{"formula": "In3GaSe3S", "sg": "P3m1", "case": "-1.2% biaxial strain in the (0001) plane", "xc": "r²SCAN", "calculated lowest direct band-gap energy E_dir [eV]": 1.132}